Simulation summary

- Tl2PbBr4 [C2/m]: PET-MAD-S 1.6 (machine-learned potential) enthalpy of formation -1.1 eV atom⁻¹
- Ca2 Cu1 Ni3 Si1 Sn1 [P3m1]: AM05 density of electronic states g(E) within roughly 0.2 eV on either side of the Fermi level 0.535 states/eV per atom